Calculated properties

* CaTiO₃ perovskite, 4 Ca replaced by K and 4 Ti replaced by Ta, 8 formula units, one quasi-random cell, stress-free, space group P1: r2SCAN+rVV10 (remark: not checked against measurements) average distance from Ca to its bonded neighbors 2.567 Å, minimum bond length around Ca 2.400 Å, effective coordination number (ECN) of calcium 8.9, maximum displacement of calcium atoms from their ideal sites 0.25 Å, average distance from K to its bonded neighbors 2.764 Å, minimum bond length around K 2.573 Å
* otherwise H-terminated 4H-SiC(112̄0), band of the Si-H stretch of SiH bonded to three C (the lower in wavenumber of 2 such; one mode per cell) beside the reacting site before the step SiH4(g) → SiH3* + H* (at two bonded surface atoms (bare Si and bare C)), 1.1 nm² cell: r2SCAN+rVV10 (remark: not checked against measurements) IR intensity per cell with the field normal to the surface 28 km/mol
* gaseous Si(nPr)F2, name: difluoro(propyl)silicon: G0W0@ωB97X-D3(BJ)//ωB97X-D3(BJ) (remark: not checked against measurements) IE of occupied level 19, numbered from the top with degenerate levels merged 37.5 eV
* non-crystalline In–Ga–Zn oxide with [In]:[Ga]:[Zn] = 3:1:2, O atom (bonded to 1 In, 2 Ga and 1 Zn; 2.39 Å from the defect) at an O vacancy with one H 2.8 Å away (charge -1; as H on metal; the missing O was bonded to 2 In, 1 Ga and 1 Zn; the metals nearest to the vacant site are In at 1.5 Å, In at 2.1 Å, Zn at 2.2 Å, Ga at 2.2 Å and Ga at 3.4 Å): HSE06 on r2SCAN geometries (remark: such values missed their lab check; a learned potential made the glass; metals trap two of the electrons, and in HSE06 such forms are almost never as stable as charge +1; the sign means little, as η is near 1) electric quadrupole coupling constant C_Q of the O-17 nucleus 2.62 MHz
* densified amorphous SiO₂ network, reaction Si-O + HCl → Si-Cl + H-O of one molecule with one Si-O bond, at one 1.65 Å bond picked for a low transition state, with the attacked Si bonded to 4 O, and the leaving O to 2 Si at an angle of 116° to the bond, with the molecule beside it, before it reacts: r2SCAN+rVV10 (remark: the glass is a bond-switching model) leaving-group distance d(Si–O_lg) at the attacked Si 1.65 Å, d(Si–Cl) between the attacked atom and the Cl from the molecule 3.60 Å, d(Cl_molecule–H_transferred) 1.29 Å, O···H distance (leaving atom to transferred atom) 2.82 Å
* a shorted capacitor of polar (Pca21) Hf0.5Zr0.5O2 (001) between Ta-ended TaN(111) electrodes, 8 cation planes thick, ordered alloy, rock-salt TaN strained to fit the film, abrupt single-domain model, polarization counted from cubic fluorite, with 1/2 O removed for each outermost cation at its top interface, polarized toward the top interface, at the interface that the polarization points toward: r2SCAN+rVV10 (remark: not checked against measurements; an electrode reconstructed; the film reconstructed here) height of the first electrode layer above the film's outermost cations 2.48 Å, first-layer buckling of the electrode 0.44 Å, electrode Bader charge (half nearest the interface) -0.08 e/nm², average Bader charge of the film's outermost O atoms -1.38 e, max. height of film O above the film's terminating cation layer 1.18 Å
* MoSi₂ (moly disilicide) (I4/mmm, tetragonal), phosphorus trapped by the molybdenum vacancy, P next to 7 Si and 1 Mo: r2SCAN nearest P–Si separation 2.26 Å, nearest P–Mo separation 2.66 Å, P offset from the closest perfect-lattice Mo position (a vacancy) 0.74 Å
* amorphous ZnSnO3, reaction Zn-O + HCl → Zn-Cl + H-O of one molecule with one Zn-O bond, at one 1.93 Å bond picked as typical, with the attacked Zn bonded to 4 O, and the leaving O to 3 Zn and 1 Sn at angles of 110°, 119° and 126° to the bond: rev-vdW-DF2 on r2SCAN+rVV10 geometries (remark: the same calculation in r2SCAN+rVV10 missed its lab check on reaction energies; a learned potential made the glass; other bonds change too; the search is unsure in glasses with a metal; the molecule falls apart with no barrier; the attacked bond doesn't fully break; the energy may include a settling of the glass) energy of the product minus that of the free molecule plus the empty glass 0.81 eV
* the reaction SiH3N(CH3)2* → SiH2N(CH3)2* + H* on Si-terminated C54-TiSi2(111) precovered with 3.7 N(CH3)2 per nm², 1.36 nm² cell: RPBE//rev-vdW-DF2 (remark: an adsorbed state may be short-lived; it may split as it lands; the layer rearranges into a higher form than its reference, and a lower one may exist; the reactant is unbound in this method, so this means little) activation barrier relative to the adsorbed reactant 1.31 eV
* zinc-blende gallium monophosphide, phosphorus-site sulfur complexed with a vacant gallium site, charge -1, spin 1/2, about Cs symmetry, nucleus: Ga with 4 P at 2.33 to 2.38 Å, 2.33 Å from the atom with the most spin, mean of 2 alike: DD-PBE0 on HSE06 geometries net spin within the atom's Voronoi cell 0.007 electrons
* HfO₂ in the antipolar Pbca structure, dual-substituted on the cation sublattice with 6.25% Mg and 12.5% Ta, stress-free, one quasi-random Hf26Ta4Mg2O64 cell: LDA (remark: not checked against measurements) ΔE relative to the polar Pca2_1 phase -13.1 meV per formula unit
* one C atom on free-standing graphene with a divacancy whose 4 rim atoms are replaced by N and O in turn, where it lands: RPBE-D3(0) on r2SCAN+rVV10 geometries net spin magnetic moment μ_s 1.58 μ_B
* amorphous Ga-Zn oxide (Ga:Zn = 1:1), O atom (bonded to 2 Ga and 1 Zn; 2.62 Å from the defect) at interstitial H (charge -1; as a hydroxyl; nearest metals Ga at 2.5 Å, Ga at 2.6 Å, Zn at 2.6 Å, Zn at 2.9 Å and Zn at 3.4 Å): r2SCAN (remark: such values missed their lab check; a learned potential made the glass; metals trap two of the electrons; includes a lasting rearrangement of the glass) electric quadrupole coupling constant C_Q of the O-17 nucleus 5.94 MHz, quadrupole asymmetry parameter η 0.21
* periclase (magnesium monoxide), magnesium-site iron, net spin 5 μB at charge +1 and 4 μB at charge 0: DD-r2SCAN (+1/0) charge transition level above the VBM 4.14 eV, (+1/0) charge transition level below the CBM 4.48 eV
* P-3m1 HfS₂ doped with 1.7×10^21 cm^-3 Nb on Hf sites (11.1% substitution), bulk layered crystal, periodic array of neutral dopants, at the undoped r2SCAN+rVV10 lattice, no spin-orbit coupling: TASK on r2SCAN+rVV10 geometries (remark: not checked against measurements; its carriers are neither clearly free nor bound) computed centre of the second-lowest majority-spin Nb d defect level in the gap relative to the valence-band edge 1.61 eV, computed bottom of the second-lowest majority-spin Nb d level in the gap (above the valence band edge) 1.39 eV, computed top of the second-lowest majority-spin Nb d level in the gap (above the valence band edge) 1.67 eV, filling of the second-lowest spin-majority Nb d state in the bandgap 0.0 %, share on Nb of the second-lowest majority-spin Nb d level in the gap 63 %
* glassy SiO_x at x = 1.75 (Si₄₀O₇₀ structural model), reaction Si-Si + HCl → Si-Cl + H-Si of one molecule with one Si-Si bond, at one 2.35 Å bond picked for a low transition state, with the attacked Si bonded to 3 O and 1 Si, and the leaving Si to 3 O and 1 Si at angles of 105°, 112° and 116° to the bond: r2SCAN+rVV10 (remark: barely checked against measurements; the glass is a bond-switching model; other bonds change too; probably about 0.2 eV too low, to judge by coupled cluster on molecules) transition-state energy relative to the gas-phase molecule and pristine glass 0.92 eV, activation energy relative to the molecule's lowest-energy state next to the bond 1.41 eV
* zinc-blende CdTe (F-43m), interstitial Pt: HSE06 (remark: a lower state may be missing; a further charge may be stable; this method missed its lab check) most positive thermodynamically stable charge state 1 e, minimum stable charge state 0.00 e
* O vacancy with added H near the amorphous ZrO₂/amorphous Al₂O₃ interface, 0.1 Å into the amorphous Al2O3 from interface 1: HISS (remark: one site in one model; a metastable level in HSE06; the glass itself may hold the carrier; the passivant doesn't stay bonded at the defect; a nearby site is lower; a lower state of another sort isn't counted; includes a wider rearrangement of the stack; the same calculation in HSE06 missed its lab check) E_t − E_v (+3/+2), a-ZrO₂ 5.50 eV
* Pca2₁ Hf₀.₅Zr₀.₅O₂ with 12.5% La on cation sites, compensated by vacancies on 3.12% of O sites, clamped to the polar phase's (001) plane at 0% biaxial strain, in its own lowest orientation, one quasi-random Hf14Zr14La4O62 cell: LDA (remark: not checked against measurements) computed electronic band gap (counting any defect levels) 3.6 eV
* substitutional Ge_(1−x)Zn_x (Fd-3m, x = 3.12%, [Zn] = 1.4×10²¹ cm⁻³), periodic array of neutral dopants, at the undoped r2SCAN lattice, no spin-orbit coupling, conduction band edge taken at L: LAK on r2SCAN geometries (remark: not checked against measurements) shift of the lowest VBM sublevel (doped − undoped) -0.909 eV, SW of the lowest VBM sublevel 10 %, shift of the second-lowest VBM sublevel (doped − undoped) 0.353 eV, spectral weight of the second-lowest sublevel of the split valence band edge 88 %
* bare Cu(111), band of the symmetric Mo-O stretch of O bonded to Cu and Mo (one mode per cell) at the reacting site after the step MoO2Cl2 → MoO2Cl* + Cl*, 0.9 nm² cell: PBEsol (remark: the product may have lower forms) average bond length for the stretching mode 1.735 Å
* bare Ru(0001), band of the antisymmetric stretch of H bonded to Ru and Si (mixed with the symmetric stretch of H bonded to Ru and Si; bend of SiH bonded to three Ru; one mode per cell) at the reacting site before the step Cl* + SiH3* → SiH3Cl (earlier: SiH3Cl dissociates at its bond to Cl), 1.0 nm² cell: r2SCAN+rVV10 participation of the named motion in the band 51 %
* attack of HF₂⁻ on SiF₃-OAl(OH)₂(H₂O) (a cluster representing aluminum silicate) that breaks the Si–O bond in water, 3 further explicit waters, etchant at 1 mol/L, associative path: LC-ωPBE-D3(BJ)/SMD//B3LYP-D4 (remark: this method missed its lab check; the change with temperature is unreliable; another path, with a much lower barrier, may be taken instead; the metal has fewer neighbors than in many solids, so may react far more easily than its film; the metal may hold too few waters; forms with a further bridge, which can be much lower, were left out) log10 of the Eyring rate constant per bond (s⁻¹) at 80 °C and 1 M etchant 6.0
* Zr at the coincidence heterointerface of Rh(111) on Si-terminated 3C-SiC(111), one solute atom per 0.75 nm², matched at 4:3 surface cells, rotated by 30°, SiC strained by 0.7% and 0.7%: RPBE (remark: not checked against measurements; an idealized interface, with no sites tried inside the SiC) E_seg at the most favorable segregation site, relative to a substitutional site in bulk Rh (negative if bound) -0.27 eV
* an O vacancy with added F near the interface of SiO2 on GaN(1-100), 0.7 Å into the amorphous SiO2 from interface 1: TASK (remark: one site in one model; a metastable level in HSE06; the same calculation in HSE06 missed its lab check) thermodynamic charge transition level ε(0/-1) referenced to the GaN valence band maximum 2.86 eV
* adsorbate-free Al (111) facet, surface Al atom (bonded to 8 Al, and to C of the adsorbate; 0.1 Å below the adsorbate-free surface's top heavy atom; one of 3 alike) beside reacted hexafluorobutadiene (split into 2 × F (on Al) and C4F4 (on Al)), coverage 0.91 per nm²: r2SCAN+rVV10 (remark: other products may be lower) shortest Al–Al bond length 2.69 Å, length of the longest aluminum–aluminum bond 2.93 Å, d(Al–C_ads) 1.98 Å
* HfZrO4 (Pc), Mg on Hf's site next to W on Hf's site, polar orthorhombic phase, Hf and Zr in alternate (001) planes, charge -2, spin 1, about C1 symmetry: PBEsol on HSE06 geometries sum of Hf atomic spin populations 0.04 electrons, sum of Mg atomic spin populations 0.00 electrons, sum of O atomic spin populations 0.47 electrons, sum of W atomic spin populations 1.37 electrons, sum of Zr atomic spin populations 0.11 electrons
* bare InP(110), reaction CBr4(g) → CBr3* + Br* (dissociative adsorption; CBr3 goes to the P atom and Br to the In atom) at two top atoms that face each other across a trough (bare In and bare P), 1.47 nm² cell: HSE06-D3(BJ)//r2SCAN+rVV10 (remark: not checked against measurements) precursor-state adsorption energy before reaction (negative = bound) -0.86 eV, reaction energy ΔE, separated reactants → product, at the most favorable site found -2.36 eV
* the gas-phase oxidative addition Ir(acac) + CH4 → IrH(acac)(CH3), acac: acetylacetonate: ωB97M-V//ωB97X-D3(BJ) (remark: this method missed its lab check on activation energies) H(TS) − ΣH(isolated starting reactants) at 298 K for step 2 of 2 on the singlet path -79.7 kJ mol⁻¹
* CF₂C(O)CC(CF₃)O on Al/Cu-terminated η2-CuAl(001) (axis setting b < c < a): RPBE//rev-vdW-DF2 (remark: the same calculation in rev-vdW-DF2 missed its lab check) reaction energy of formation from gaseous H₂O, CH₄, HF and H₂ 10.32 eV
* the gas-phase dissociative ionization e⁻ + SbMe2(NHtBu) → SbMe2⁺ + NHtBu + 2 e⁻: PBE0-D3(BJ)//ωB97X-D3(BJ) (remark: not checked against measurements) thermodynamic threshold (T = 0 K) 9.96 eV
* amorphous In-Ga-Zn oxide (In:Ga:Zn = 1:2:1), O atom (bonded to 1 In, 2 Ga and 1 Zn; 3.70 Å from the defect) at an O vacancy holding one H (charge +1; as H on metal; the missing O was bonded to 2 Ga and 1 Zn; nearest metals Ga at 1.6 Å, Zn at 2.6 Å, Ga at 2.7 Å, Ga at 2.9 Å and Ga at 3.1 Å): r2SCAN (remark: not checked against measurements; a learned potential made the glass; without the cell's charged background, about 0.2 eV higher per unit of positive charge; with the core hole its sign may differ) initial-state oxygen 1s core-electron binding energy minus its mean value in the film without defects 0.28 eV, change in the atom's initial-state O 1s binding energy on introducing the defect 0.06 eV